Computed values

According to PBEsol, hexagonal Ta2P3 (P-6m2, hexagonal) has a volume of 16.4 Å³/atom.

According to HSE06, CaAl4O7 (C2/c) has a computed band gap of 5.83 eV.